First-principles data

## Ti on Zr's site in amorphous Zr41Si11N48, mean over sites
r2SCAN meta-GGA results
remark: a learned potential made the glass
net Bader charge of Ti: 1.88 e
volume enclosed by the zero-flux surfaces around Ti: 8.9 Å³
magnetic moment per Ti atom: 0 μ_B
distance between Ti and the closest atom: 1.94 angstrom

## (001)-oriented anatase TiO2 after surface hydroxylation (4.7 × 10¹⁴ terminal OH groups/cm²), surface Ti atom (bonded to 5 O, and to F of the adsorbate; 1.6 Å below the adsorbate-free surface's top heavy atom) beside reacted HF (split into F (on Ti) and H (on O)), adsorbed at an areal density of 0.78/nm²
r²SCAN on r²SCAN+rVV10 geometries results
remark: the real surface's full reconstruction is left out; other products may be lower
ground-state partial charge on Ti from Bader analysis: 2.36 e
final-state Bader charge of Ti, including the core-hole charge: 2.15 e

## an extra Ti atom in amorphous AlN, charge +4, mean over cells' lowest sites
r2SCAN meta-GGA results
remark: a learned potential made the glass
net Bader charge of Ti: 2.03 e
net spin moment: 0.0 μ_B